Simulation summary

compound & space group & case & method & remark & result \\
\hline
the gas-phase reaction AlMeCl2 + HF → AlFCl2 + CH4 & - & - & PBE0-D3(BJ) & - & reaction entropy ΔSr (298 K, 1 bar) -20 J/(mol K) \\
HfZrO4 & Pc & W on Hf's site next to Y on Zr's site, an ordered alloy, in its lowest form at each charge & HSE06 hybrid DFT & the supercell may bias an open shell's anisotropy; not checked against measurements & biaxial strain coefficient of the formation energy ((001) plane, tensile strain positive) in charge state -1, Fermi energy at the valence-band maximum -58 meV/%; strain sensitivity of the charged-state formation energy at the VBM, q = -1, uniaxial tensile stress along [100], signed per unit tensile strain 15 meV/% \\
3-atom Bi nanocluster on W(110) with O occupying threefold hollows in a (2×1) superstructure at 50% of a monolayer & - & non-reacted adsorption configuration & r²SCAN+rVV10 & this method missed its lab check & energy change on going from the flat-lying to the heaped or upright form 1.50 eV \\
Al-substituted wurtzite ZnO (cation-site fraction 4.17%) with compensating cation vacancies (cation-site fraction 2.08%) & - & zero pressure, one Zn45Al2O48 SQS & r²SCAN+rVV10 & not checked against measurements & ε11^S (static, ⊥ c) 8.67; static dielectric tensor component ε33 at fixed strain 9.42 \\
N2O adsorbed on Mo(110) precovered with 1.1 PhMe per nm² & - & in-plane cell area 1.75 nm² & rev-vdW-DF2 & an adsorbed state may be short-lived; it may split as it lands & nearest-neighbour N_ads–Mo_surf distance 2.09 Å; length of the N–N bond in the adsorbed state 1.47 Å; r(N–O) within the adsorbate 1.24 Å \\
gallium- and lanthanum-codoped wurtzite AlN, with 8.33% and 8.33% of cation sites occupied, respectively & - & zero stress, one Al40Ga4La4N48 SQS supercell, coherent switching path through the planar layered-hexagonal structure & HSE06 on r²SCAN+rVV10 geometries & - & theoretical bandgap energy (at the transition state) 3.5 eV \\
amorphous InGaZnO_x (In/Ga/Zn molar ratio 4/1/1) & - & O atom (bonded to 4 In; 3.10 Å from the defect) at an O vacancy holding one H (charge -1; as H on metal; the missing O was bonded to 3 In; nearest metals In at 2.0 Å, In at 2.1 Å, In at 2.3 Å, In at 3.1 Å and In at 3.3 Å) & HSE06 on r²SCAN geometries & such values missed their lab check; a learned potential made the glass; metals trap two of the electrons, and in HSE06 such forms are almost never as stable as charge +1; includes a lasting rearrangement of the glass & ¹⁷O QCC (C_Q) 1.63 MHz \\
α-Al2O3 & R-3c & Mo on Al's site, charge 0, spin 3/2, about C3 symmetry, nucleus: Al with 6 O at 1.85 to 2.00 Å, 3.53 Å from the atom with the most spin, mean of 3 alike & HSE06 hybrid DFT & - & ²⁷Al quadrupolar coupling constant -4.26 MHz; nuclear quadrupole coupling asymmetry η 0.51; N↑ − N↓ in the atom's Voronoi cell 0.004 electrons; l = 0 projected spin population in the atom's PAW sphere 0.002 electrons; atomic p spin population ρp (PAW sphere) 0.002 electrons; integrated d spin density inside the atomic PAW sphere 0.001 electrons \\
Y substituting for Hf at the (100) twin boundary in monoclinic HfO2 & - & charge -1, one solute atom per 1.10 nm² & r2SCAN meta-GGA & not checked against measurements; no finite-size charge correction & lowest segregation energy, referenced to a substitutional site in bulk HfO2 (negative values favour segregation) -0.06 eV \\
PtAl2 & Fm-3m & fluorite-type structure, in shear on (111) along [-1-12], other stresses relaxed & r2SCAN meta-GGA & past the first instability in r2SCAN & d_min(Al–Al) at peak stress (neighbor pairs of the unstrained lattice) 2.86 Å; longest Al–Al bond length at peak stress (bonds as defined in the unstrained crystal) 3.29 Å; min. Pt-Al distance at max. stress (neighbors defined at zero strain) 2.54 Å; longest Pt-Al distance at maximum stress among pairs that are neighbours in the undeformed lattice 2.57 Å \\
magnesium monoxide & - & Li_Mg defect, charge +1, spin 1, about Cs symmetry, nucleus: O with 5 Mg at 2.12 to 2.23 Å and 1 Li at 2.31 Å, with the most spin, mean of 2 alike & r²SCAN on HSE06 geometries & HSE06, which gave the structure, may spread the hole too far; in a test radical the isotropic part was over 25% off the all-electron value & a_iso(¹⁷O) -26.3 MHz; ¹⁷O dipolar hyperfine coupling T (A∥ = a_iso + 2T) -30.8 MHz \\
CH3 on MeCp-covered Ru(0001) (MeCp coverage 1.9 nm⁻²) & - & in-plane cell area 1.59 nm² & rev-vdW-DF2 & this method missed its lab check on clean surfaces; the clean surface's cell may differ in width & ΔE_ads relative to the clean surface (positive = weaker adsorption) 0.18 eV \\